HSE06 gives an O vacancy with added H near the interface of GeO2 on Ge(001) (0.4 Å into the amorphous GeO2 from interface 1) (remark: one site in one model; the passivant doesn't stay bonded at the defect; not checked against measurements) a H passivation (binding) energy vs. interstitial H at 5.0 Å depth in amorphous GeO2, E_F − E_V = E_g/2 in Ge, positive if bound of 0.39 eV and a H binding energy (positive if bound) relative to interstitial H 5.0 Å into amorphous GeO2, Fermi level at the CBM of Ge of 0.54 eV.